Computed values

CCSD(T) with measured sublimation enthalpies and rev-vdW-DF2's formation energy of the solid predicts that Mo(N(CH<sub>3</sub>)<sub>2</sub>)4(gas) + 6 SiH<sub>2</sub>I<sub>2</sub>(gas) → MoSi<sub>2</sub>(solid) + 4 SiHI<sub>3</sub>(gas) + 4 CH<sub>3</sub>NCH<sub>2</sub>(gas) + 6 H<sub>2</sub>(gas) has a reaction enthalpy at 298 K of -0.03 eV.

harmonic transition-state theory on optB88-vdW//rev-vdW-DF2 gives IrCl(CO)<sub>3</sub>(ads) → IrCl(CO)<sub>2</sub>(ads) + CO(ads) on B-covered Ir(111), initial B coverage 21.3 atoms nm⁻² (1.03 nm² of surface per periodic cell) (remark: the same calculation in rev-vdW-DF2 missed its lab check on clean surfaces' barriers; the surface itself rearranges; an adsorbed state may be short-lived; the barrier may be too high, as the path starts above the reactants' lowest state; the search may have missed a lower arrangement of the layer; may be too fast, as any rise to the separated fragments isn't counted) a log10 of the forward rate constant in s⁻¹ (200 °C) of 6.5, a log10 of the forward rate constant in s⁻¹ (300 °C) of 8.2 and a log10 of the forward rate constant in s⁻¹ (400 °C) of 9.3.

DFT-HSE06 gives the F<sub>O</sub>-C<sub>O</sub> complex in monoclinic ZrO<sub>2</sub> [P2<sub>1</sub>/c, no. 14] (charge 0, spin 1/2, on the O site with 4 Zr at a mean 2.21 Å and the O site with 3 Zr at a mean 2.09 Å, about C1 symmetry, nucleus: Zr with 5 O at 2.03 to 2.30 Å, 1 C at 2.20 Å and 1 F at 2.35 Å, 2.2 Å from the atom with the most spin) (remark: this charge is never the stable one; the isotropic part is numerically unsure by about 3 MHz; the isotropic part lacks core polarization) a principal ⁹¹Zr hyperfine value (smallest in size) of -19.1 MHz, a principal ⁹¹Zr hyperfine value (middle in size) of -21.3 MHz and a principal ⁹¹Zr hyperfine value (largest in size) of -38.1 MHz.

PBEsol on r2SCAN geometries predicts that Mn<sub>i</sub> in molybdenum carbide MoC [P-6m2, no. 187] (remark: not checked against measurements) has a solution energy (against bulk Mn) of 5.81 eV.

DFT-HSE06 gives the Va<sub>Se</sub>-In<sub>Zn</sub> complex in cubic ZnSe (ground-state structure at each charge state q) (remark: not checked against measurements) a relaxation volume (charge +1, Fermi level at the valence band top) of 7.3 Å³, a relaxation volume (charge +1, Fermi level at the conduction band bottom) of 18.9 Å³, a slope of the formation energy with tensile biaxial strain in the (001) plane (charge +1, Fermi level at the valence band top) of -24 meV/%, a slope of the formation energy with tensile strain under uniaxial stress along [110] (charge +1, Fermi level at the valence band top, minimum over orientations) of -20 meV/% and a slope of the formation energy with tensile strain under uniaxial stress along [110] (charge +1, Fermi level at the valence band top, maximum over orientations) of -4 meV/%.

G0W0@ωB97X-D3(BJ)//ωB97X-D3(BJ) gives gaseous SF3Br (name: bromotrifluorosulfur) a binding energy of occupied level 1 (counted from the highest, with levels of like energy grouped) of 11.8 eV, a binding energy of occupied level 2 (counted from the highest, with levels of like energy grouped) of 11.9 eV, a binding energy of occupied level 3 (counted from the highest, with levels of like energy grouped) of 12.5 eV, a binding energy of occupied level 4 (counted from the highest, with levels of like energy grouped) of 14.2 eV, a binding energy of occupied level 5 (counted from the highest, with levels of like energy grouped) of 14.8 eV and a binding energy of occupied level 6 (counted from the highest, with levels of like energy grouped) of 15.5 eV.

B3LYP-D4/C-PCM predicts that the TS1 structure for attack of HF on HfF<sub>3</sub>-OHf(OH)<sub>3</sub> (a molecular model of HfO<sub>2</sub>) leading to Hf–O cleavage in water (3 further explicit waters, etchant at 1 mol/L, a path on which the metal first binds the new group; at this point: Hf-F forms and H transfer) has a Hf-O distance (bond to the leaving group) of 2.156 Å, a magnitude of the imaginary frequency of 105 cm-1, a Hf-F distance (forming bond) of 3.289 Å and an angle between the forming bond and the bond to the leaving group of 89 degrees.

DFT-r2SCAN predicts that the B_C–H complex near the interface between SiO<sub>2</sub> and the polar faces of 4H-SiC (3.8 Å into the 4H-SiC from its (0001) silicon-face interface with SiO<sub>2</sub> (interface 1)) (remark: one site in one model; not checked against measurements) has a binding energy (positive if bound) relative to a free H atom (charge 0 before and after) of 2.61 eV, a binding energy (positive if bound) relative to a free H atom (charge -1 before and after) of 0.02 eV, a binding energy (positive if bound) relative to a free H atom (Fermi level at the VBM of 4H-SiC) of 2.61 eV and a binding energy (positive if bound) relative to a free H atom (Fermi level at mid-gap of 4H-SiC) of 1.70 eV.

r2SCAN + T-matrix and Boltzmann transport gives H<sub>N</sub> in beta-Si<sub>3</sub>N<sub>4</sub> [P6<sub>3</sub>/m, no. 176] (2c (on the threefold axis) N site, charge -2, H relaxed off the site, like an interstitial beside a vacancy, no free-carrier scattering, 1e20 defects/cm³, 300 K, relaxation-time approximation) (remark: this method missed its lab check on dopants that give free carriers; the defect's scattering is probably a little low; this method makes the pure crystal's conductivity far too high) a phonon frequency (below which 50% of the heat is carried) of 3.2 THz and a phonon mean free path (below which 50% of the heat is carried) of 340 nm.

r2SCAN+rVV10 gives the (01-11) surface of hexagonal (P-3m1) La2O3 (Δμ<sub>H2O</sub> = -1.0 eV (vs. the gas-phase H2O molecule, 0 K), most stable termination identified) (remark: this method missed its lab check) a surface energy of 0.55 J/m².

r2SCAN on HSE06 geometries gives Ag<sub>Al</sub> in corundum (Al<sub>2</sub>O<sub>3</sub>) (charge -1, spin 1/2, about C1 symmetry, nucleus: O with 3 Al at 1.81 to 1.95 Å and 1 Ag at 2.02 Å, 2.02 Å from the atom with the most spin) (remark: the sign means little, as η is near 1) a quadrupole coupling eQVzz/h of ¹⁷O of 2.53 MHz.

DFT-HSE06 predicts that the Sc<sub>Hf</sub>-Al<sub>Zr</sub> complex in ordered Hf<sub>0.5</sub>Zr<sub>0.5</sub>O<sub>2</sub> [Pc, no. 7] (polar orthorhombic phase, Hf and Zr in alternate (001) planes, charge -1, spin 1/2, about C1 symmetry, nucleus: Zr with 7 O at 2.03 to 2.31 Å, 4.72 Å from the atom with the most spin) (remark: this charge is never the stable one; the isotropic part lacks core polarization) has an axial ⁹¹Zr hyperfine coupling b (A∥ = a + 2b) of -0.69 MHz.